Computed values

Within r2SCAN with independent particles and HSE06's gap, at long wavelengths, Cs<sub>6</sub>Lu<sub>8</sub>O<sub>18</sub> (P-1, triclinic) (gap: HSE06, wavelength: 589, thickness: 500) is found to have a n(0) (IPA) of 1.86 and a zero-frequency birefringence at the independent-particle level of 0.061.

HfBaTe<sub>3</sub> (Pnma, orthorhombic) (gap: HSE06, wavelength: 248, thickness: 500) was studied in r2SCAN+rVV10 with independent particles and HSE06's gap, at long wavelengths, where its n(0) (IPA) equals 3.56 and its zero-frequency birefringence at the independent-particle level equals 0.756.

Al<sub>3</sub>Li<sub>5</sub>B<sub>2</sub>Te<sub>10</sub> (I-4, tetragonal) (gap: own, wavelength: 532, thickness: 500) was studied in r2SCAN with independent particles and B3LYP's gap, at long wavelengths, where its n(0) (IPA) equals 2.40 and its zero-frequency birefringence at the independent-particle level equals 0.027.

PdMgO<sub>3</sub> (R-3, rhombohedral) (gap: G0W0, wavelength: 193, thickness: 500) was studied in r2SCAN with independent particles and G0W0's gap, at long wavelengths, where its n(0) (IPA) equals 2.53 and its zero-frequency birefringence at the independent-particle level equals 0.076.

Within r2SCAN with independent particles and HSE06's gap, at long wavelengths, Cs2AuPO4 (C2/m) (gap: HSE06, wavelength: 589, thickness: 500) is found to have a n(0) (IPA) of 1.77 and a zero-frequency birefringence at the independent-particle level of 0.208.

CsGaSb4 (Pnma, No. 62) (gap: G0W0, wavelength: 589, thickness: 30) was studied in r2SCAN+rVV10 with independent particles and G0W0's gap, at long wavelengths, where its n(0) (IPA) equals 3.25 and its zero-frequency birefringence at the independent-particle level equals 0.284.

Within r2SCAN with independent particles and HSE06's gap, at long wavelengths, GaInO<sub>3</sub> II (gap: HSE06, wavelength: 589, thickness: 500) is found to have a n(0) (IPA) of 1.94 and a zero-frequency birefringence at the independent-particle level of 0.022.

Within r2SCAN with independent particles and HSE06's gap, at long wavelengths, Au<sub>3</sub>GdO<sub>6</sub> (I4<sub>1</sub>/a, tetragonal) (gap: HSE06, wavelength: 589, thickness: 500) is found to have a n(0) (IPA) of 2.42 and a zero-frequency birefringence at the independent-particle level of 0.194.

V<sub>4</sub>Nb<sub>2</sub>O<sub>9</sub> (P-3c1, trigonal) (gap: HSE06, wavelength: 589, thickness: 30) was studied in r2SCAN+U with independent particles and HSE06's gap, at long wavelengths, where its n(0) (IPA) equals 3.11 and its zero-frequency birefringence at the independent-particle level equals 0.293.